Calculated properties

With r2SCAN+rVV10, we obtain for RbHg<sub>2</sub>InCl<sub>8</sub> in #2 an EFG V<sub>zz</sub> (Rb) of -5.95 ×10²¹ V/m², an asymmetry parameter of the electric field gradient at Rb of 0.28, a magnitude of e²qQ/h at the Rb site of 19.2 MHz, a highest Rb NQR frequency of 9.72 MHz, an EFG V<sub>zz</sub> (In) of 12.9 ×10²¹ V/m² and an asymmetry parameter of the electric field gradient at In of 0.83.
Calculations on Na<sub>4</sub>U<sub>3</sub>MoN<sub>8</sub> in #166 with DFT (r2SCAN) yield a number of 2p electrons per nitrogen atom in filled states of 3.9 and a DOS-weighted average of E − E<sub>VBM</sub> over occupied N 2p states of -3.26 eV.
With r2SCAN+U, we obtain for Li<sub>2</sub>MnF<sub>4</sub> in #95 a magnetisation μ<sub>0M</sub> of 0.77 T.
Calculations on CsK<sub>2</sub>Na<sub>3</sub>Cl<sub>6</sub> in #12 with r2SCAN+rVV10 yield an average electron effective mass of 0.44 mₑ.